{"compound": "interstitial-type H defect near the interface of an orthorhombic Hf0.5Zr0.5O2(100) layer on non-crystalline SiO2", "system": "1.8 Å into the amorphous SiO2 from interface 1, bonded to 1 O at charge +1, bonded to 1 Si at charge -1", "method": "DFT-HSE06", "remark": "one site in one model; the H stays a proton, with its electrons on the stack's own atoms; this method missed its lab check", "isotropic Hf-177 hyperfine coupling of the atom with the most spin (charge state 0) [MHz]": 324.7}
{"compound": "an O vacancy with 2 La in place of 2 Hf beside it near the interface of amorphous HfO2 on amorphous SiO2", "system": "5.5 Å into the amorphous HfO2 from interface 1", "method": "DFT-HSE06", "remark": "one site in one model; this method missed its lab check", "isotropic Hf-177 hyperfine coupling of the atom with the most spin (charge state -1) [MHz]": 63.1}